Computed values

[HSE06] monoclinic gallium sesquioxide, calcium-vacancy pair (Ca_Ga–V_O), CN(Ga site) = 6 O at 2.00 Å on average, CN(O site) = 3 Ga at 1.87 Å on average, total moment 1 μ_B in the 0 charge state and 0 μ_B in the -1 charge state, using the metastable structure of the 0 charge state (remark: one charge is never the lowest (negative U); such barriers missed their lab check, and real ones can be far lower): classical thermal barrier for electron capture from the 1D configuration-coordinate model, starting charge state 0 = 0.04 eV, Marcus barrier height for electron trapping at the defect with charge 0 = 0.06 eV
[r2SCAN] cubic Y2O3 in Ia-3, Cu on Y's site, on the Y site with 6 O neighbours at a mean 2.28 Å, net spin 1 μB at charge -1 and 0 μB at charge -2 (remark: it has rearranged away from the named sites; the host also self-traps holes; from an extrapolated curve; such barriers missed their lab check, and real ones can be far lower): height of the crossing point above the initial-state minimum in the configuration coordinate diagram, hole capture at q = -2 = 0.50 eV
[HISS] corundum (aluminum(III) oxide), yttrium-vacancy pair (Y_Al–V_O), μ_tot(q = +3) = 1 μB, μ_tot(q = +2) = 0 μB (remark: such barriers missed their lab check, and real ones can be far lower): height of the crossing point above the initial-state minimum in the configuration coordinate diagram, hole capture at q = +2 = 0.11 eV, hole capture barrier from Marcus theory (initial charge state +2) = 0.12 eV
[r2SCAN] zinc-blende GaAs in F-43m, interstitial W, net spin 2 μB at charge +2 and 1 μB at charge +1 (remark: from an extrapolated curve; such barriers missed their lab check, and real ones can be far lower): classical thermal barrier for electron capture from the 1D configuration-coordinate model, starting charge state +2 = 0.42 eV, height of the crossing point above the initial-state minimum in the configuration coordinate diagram, hole capture at q = +1 = 0.02 eV
[DD-r²SCAN] diamond cubic Si in Fd-3m, Sn on Si's site next to interstitial C, net spin 1 μB at charge +1 and 0 μB at charge 0 (remark: from an extrapolated curve; such barriers missed their lab check, and real ones can be far lower): classical thermal barrier for electron capture from the 1D configuration-coordinate model, starting charge state +1 = 1.36 eV, height of the crossing point above the initial-state minimum in the configuration coordinate diagram, hole capture at q = 0 = 0.16 eV
[HISS] indium gallium zinc oxide (InGaZnO4) in P2/m, monoclinic, zinc-vacancy pair (Zn_Ga–V_Ga), no cation disorder, net spin moment per supercell 4 μB in charge state +2 and 3 μB in charge state +1 (remark: the same atoms are lower as another defect; the carrier changes its orbital on the way; from an extrapolated curve; such barriers missed their lab check, and real ones can be far lower): classical thermal barrier for electron capture from the 1D configuration-coordinate model, starting charge state +2 = 0.79 eV, height of the crossing point above the initial-state minimum in the configuration coordinate diagram, hole capture at q = +1 = 0.06 eV
[r2SCAN] wurtzite GaN in P63mc, Li on Ga's site next to Mg on Ga's site, net spin 2 μB at charge -1 and 1 μB at charge -2 (remark: the pair isn't bound at some charges; from an extrapolated curve; such barriers missed their lab check, and real ones can be far lower): classical thermal barrier for electron capture from the 1D configuration-coordinate model, starting charge state -1 = 1.40 eV, height of the crossing point above the initial-state minimum in the configuration coordinate diagram, hole capture at q = -2 = 0.20 eV
[r2SCAN] monoclinic zirconium(IV) oxide in P2_1/c, monoclinic, interstitial carbon (C_i), total magnetic moment 1 μB for q = +3 and 0 μB for q = +2, metastable configuration at q = +3 (remark: one charge is never the lowest (negative U); such barriers missed their lab check, and real ones can be far lower): classical thermal barrier for electron capture from the 1D configuration-coordinate model, starting charge state +3 = 0.96 eV
[HSE06] 4H-carborundum, nitrogen-vacancy pair (N_C–V_C), hexagonal and quasi-cubic C sites, net spin 0 μB at charge +1 and 1 μB at charge 0, metastable configuration at charge 0 (remark: from an extrapolated curve; such barriers missed their lab check, and real ones can be far lower): classical thermal barrier for electron capture from the 1D configuration-coordinate model, starting charge state +1 = 0.10 eV
[r2SCAN] wurtzite aluminium nitride, aluminum-on-nitrogen antisite (Al_N), μ_tot(q = 0) = 2 μB, μ_tot(q = -1) = 1 μB (remark: from an extrapolated curve; such barriers missed their lab check, and real ones can be far lower): classical thermal barrier for electron capture from the 1D configuration-coordinate model, starting charge state 0 = 0.22 eV
[DD-r²SCAN] monoclinic hafnium(IV) oxide, yttrium-hydrogen pair (Y_Hf–H_i), μ_tot(q = 0) = 0 μB, μ_tot(q = -1) = 1 μB (remark: one charge is never the lowest (negative U); from an extrapolated curve; such barriers missed their lab check, and real ones can be far lower): classical thermal barrier for electron capture from the 1D configuration-coordinate model, starting charge state 0 = 0.06 eV, Marcus barrier height for electron trapping at the defect with charge 0 = 0.07 eV
[DD-r²SCAN] rutile titanium(IV) oxide in P4_2/mnm, tetragonal, molybdenum replacing titanium (Mo_Ti), total magnetic moment 2 μB for q = 0 and 3 μB for q = -1, metastable configuration at q = 0 (remark: the carrier changes its orbital on the way; depends on the cell's size; from an extrapolated curve; such barriers missed their lab check, and real ones can be far lower): classical thermal barrier for electron capture from the 1D configuration-coordinate model, starting charge state 0 = 0.00 eV
[r2SCAN] Si2N2O in Cmc21, P on Si's site, net spin 1 μB at charge -2 and 0 μB at charge -3, in a metastable form at charge -2 (remark: it has rearranged away from the named sites; one charge is never the lowest (negative U); such barriers missed their lab check, and real ones can be far lower): classical thermal barrier for electron capture from the 1D configuration-coordinate model, starting charge state -2 = 0.05 eV, Marcus barrier height for electron trapping at the defect with charge -2 = 0.05 eV
[HISS] rutile tin(IV) oxide in P4_2/mnm, tetragonal, copper replacing tin (Cu_Sn), total magnetic moment 4 μB for q = +1 and 3 μB for q = 0, metastable configuration at q = 0 (remark: the spin is unsure; a real capture probably passes through an excited state; from an extrapolated curve; such barriers missed their lab check, and real ones can be far lower): classical thermal barrier for electron capture from the 1D configuration-coordinate model, starting charge state +1 = 1.07 eV
[r2SCAN] zinc-blende GaP in F-43m, interstitial H, net spin 0 μB at charge +1 and 1 μB at charge 0, in a metastable form at charge 0 (remark: one charge is never the lowest (negative U); such barriers missed their lab check, and real ones can be far lower): height of the crossing point above the initial-state minimum in the configuration coordinate diagram, hole capture at q = 0 = 0.84 eV, hole capture barrier from Marcus theory (initial charge state 0) = 1.31 eV
[DD-r²SCAN] hafnium zirconate (HfZrO4) in Pc, monoclinic, nitrogen replacing oxygen (N_O), O site, CN = 2 Hf + 1 Zr, ⟨d⟩ = 2.11 Å, M = 1 μB (q = 0) and 0 μB (q = -1), metastable geometry for q = -1 (remark: one charge is never the lowest (negative U); the host also self-traps holes; from an extrapolated curve; such barriers missed their lab check, and real ones can be far lower): height of the crossing point above the initial-state minimum in the configuration coordinate diagram, hole capture at q = -1 = 0.47 eV